Calculated properties

Task: estimate the PBEsol result for Cr4SnSe8 (chromium tin selenide) (#166).
Answer: lattice constant a 7.051 Å and lattice constant c 20.64 Å

Q: What does r²SCAN give for the Fe_Co defect (9-fold site) in Co5Sn7 intermetallic (#107) (site fraction 1/15)?
A: The lattice constant a is 8.218 Å, the lattice constant c is 6.196 Å, the mean distance from the doped site to its 9 nearest neighbours is 2.583 Å and the change in volume per atom is 0.035 %.

Q: What does r²SCAN give for IrAl6Si2 (P-62m)?
A: The lattice constant a is 6.656 Å, the lattice constant c is 3.744 Å, the density is 4.743 g/cm³, the mean distance to the nearest neighbour is 2.529 Å and the shortest distance between two atoms is 2.515 Å.

Task: estimate the r²SCAN result for I substituting for Te (4-fold site) in Hf3PTe3 (P21/m) (1 in 12).
Answer: lattice constant a 8.007 Å, lattice constant b 3.915 Å, lattice constant c 11.26 Å, mean distance from the doped site to its 4 nearest neighbours 3.081 Å and change in volume per atom 1.009 %

Task: estimate the HSE06 result for K2LaO6At (#225).
Answer: lattice constant a 8.649 Å, density 5.370 g/cm³, mean distance to the nearest neighbour 2.228 Å and shortest distance between two atoms 1.971 Å

Task: estimate the HSE06 result for ZrTi2GeO8 (#21).
Answer: lattice constant a 5.350 Å, lattice constant b 9.857 Å and lattice constant c 5.365 Å

Task: estimate the r²SCAN result for Mo3Al4 intermetallic (#139).
Answer: lattice constant a 3.200 Å, lattice constant c 20.75 Å, density 6.183 g/cm³, mean distance to the nearest neighbour 2.684 Å and mean distance from Mo to its 14 nearest neighbours 2.875 Å

Task: estimate the HSE06 result for TaO2F (#74).
Answer: lattice constant a 5.613 Å, lattice constant b 7.652 Å, lattice constant c 5.643 Å, density 6.357 g/cm³, mean distance to the nearest neighbour 1.946 Å and mean distance from Ta to its 6 nearest neighbours 1.969 Å

Q: What does PBEsol give for the Co_Cu defect (site 3 of 4) in AgCu4 intermetallic (#129) (12.5% Co doping)?
A: The lattice constant a is 2.638 Å, the lattice constant c is 17.75 Å, the mean distance from the doped site to its 12 nearest neighbours is 2.609 Å and the change in volume per atom is -0.656 %.

Q: What does r²SCAN give for Fr5PtPoO2 (#123)?
A: The lattice constant a is 6.131 Å and the lattice constant c is 9.969 Å.

Q: What does r²SCAN give for NbSn2 (I4/mcm)?
A: The lattice constant a is 6.949 Å, the lattice constant c is 5.583 Å, the density is 8.138 g/cm³, the mean distance to the nearest neighbour is 2.903 Å and the mean distance from Nb to its 10 nearest neighbours is 2.925 Å.
Measurements on NbSn2 (Fddd) find a density of 8.08 g/cm³.

Q: What does r²SCAN give for Nb5Bi intermetallic (#12)?
A: The lattice constant a is 4.643 Å, the lattice constant b is 13.87 Å and the lattice constant c is 3.544 Å.

Task: estimate the r²SCAN result for SnGe3Si10 (#8).
Answer: lattice constant a 28.10 Å, lattice constant b 3.935 Å and lattice constant c 5.565 Å

Q: What does r²SCAN give for Ag5Cu intermetallic (#38)?
A: The lattice constant a is 4.682 Å, the lattice constant b is 2.838 Å and the lattice constant c is 14.83 Å.

Q: What does r²SCAN give for S substituting for P (next to 1 P and 3 Pd) in Pd3AuP8 (R-3) (12.5% S)?
A: The lattice constant a is 8.324 Å, the lattice constant c is 9.896 Å, the mean distance from the doped site to its 4 nearest neighbours is 2.429 Å and the change in volume per atom is 1.577 %.

Q: What does r²SCAN give for the P_C defect (next to 6 Ti) in Ti3NbC2N2 (#160) (site fraction 1/8)?
A: The lattice constant a is 3.090 Å, the lattice constant c is 30.29 Å, the mean distance from the doped site to its 6 nearest neighbours is 2.319 Å and the change in volume per atom is 3.083 %.

Task: estimate the r2SCAN+D3(BJ) result for 1T-SiTe2.
Answer: lattice constant a 3.778 Å and lattice constant c 6.751 Å

Q: What does r²SCAN give for the S_O defect in VOF2 (#34) (site fraction 1/8)?
A: The lattice constant a is 5.406 Å, the lattice constant b is 7.407 Å, the lattice constant c is 5.186 Å, the mean distance from the doped site to its nearest neighbour is 2.065 Å and the change in volume per atom is 0.837 %.

Task: estimate the r²SCAN result for the W_Hf defect in HfFe4Al intermetallic (#216) (site fraction 1/4).
Answer: lattice constant a 6.801 Å, mean distance from the doped site to its 16 nearest neighbours 2.821 Å and change in volume per atom -1.832 %

Q: What does r²SCAN give for Zn substituting for Sn (site 1 of 2) in AuAg12Sn3 (Amm2) (1 in 6)?
A: The lattice constant a is 4.804 Å, the lattice constant b is 11.82 Å, the lattice constant c is 10.22 Å, the mean distance from the doped site to its 12 nearest neighbours is 2.890 Å and the change in volume per atom is -1.590 %.

Q: What does r²SCAN give for the Sn_Sb defect (site 3 of 4) in In6PAsSb4 (#1) (site fraction 1/8)?
A: The lattice constant a is 4.416 Å, the lattice constant b is 7.448 Å, the lattice constant c is 11.98 Å, the mean distance from the doped site to its 4 nearest neighbours is 2.801 Å and the change in volume per atom is -0.302 %.

Task: estimate the r²SCAN result for CuInTe2 (Pmn21).
Answer: lattice constant a 4.424 Å, lattice constant b 8.861 Å and lattice constant c 6.215 Å

Q: What does PBEsol give for Na2ZnFeF6 (sodium zinc iron fluoride) (#38)?
A: The lattice constant a is 14.90 Å, the lattice constant b is 3.012 Å, the lattice constant c is 10.24 Å, the density is 4.066 g/cm³, the mean distance to the nearest neighbour is 2.096 Å and the mean distance from Fe to its 6 nearest neighbours is 2.068 Å.

Q: What does r²SCAN give for the W_Hf defect in HfPdSi (hafnium palladium silicide) (#62) (6.25% W doping)?
A: The lattice constant a is 6.541 Å, the lattice constant b is 3.866 Å, the lattice constant c is 7.543 Å, the mean distance from the doped site to its 15 nearest neighbours is 2.996 Å and the change in volume per atom is -0.799 %.

Task: estimate the r²SCAN result for LaAuGe2 (P21/m).
Answer: lattice constant a 4.525 Å, lattice constant b 4.411 Å, lattice constant c 9.211 Å, density 8.990 g/cm³, mean distance to the nearest neighbour 2.702 Å and mean distance from Au to its 5 nearest neighbours 2.605 Å

Task: estimate the r²SCAN result for VRu3Ge2 (vanadium ruthenium germanide) (#123).
Answer: lattice constant a 2.999 Å, lattice constant c 9.032 Å, density 10.21 g/cm³, mean distance to the nearest neighbour 2.591 Å and shortest distance between two atoms 2.581 Å

Q: What does r²SCAN give for KNb3O8 (P21/m)?
A: The lattice constant a is 3.797 Å, the lattice constant b is 8.956 Å and the lattice constant c is 10.84 Å.

Q: What does r²SCAN give for MgNbFeNi intermetallic (#216)?
A: The lattice constant a is 6.018 Å, the density is 7.063 g/cm³, the mean distance to the nearest neighbour is 2.606 Å and the mean distance from Fe to its 8 nearest neighbours is 2.606 Å.

Task: estimate the r²SCAN result for Mo5RhAl2 intermetallic (#115).
Answer: lattice constant a 4.905 Å, lattice constant c 4.998 Å, density 8.792 g/cm³, mean distance to the nearest neighbour 2.525 Å and mean distance from Rh to its 14 nearest neighbours 2.867 Å

Q: What does r²SCAN give for In2Ga4P5Sb (#8)?
A: The lattice constant a is 13.35 Å, the lattice constant b is 4.032 Å and the lattice constant c is 11.47 Å.

Task: estimate the r²SCAN result for Sn substituting for As (site 1 of 2) in Al3As2Sb (P63mc) (1 in 16).
Answer: lattice constant a 4.127 Å, lattice constant c 20.55 Å, mean distance from the doped site to its 4 nearest neighbours 2.602 Å and change in volume per atom 1.056 %

Task: estimate the r²SCAN result for the Sn_In defect (next to 2 As and 2 Te) in AgIn3As2Te2 (#115) (site fraction 1/12).
Answer: lattice constant a 4.462 Å, lattice constant c 12.65 Å, mean distance from the doped site to its 4 nearest neighbours 2.767 Å and change in volume per atom 0.808 %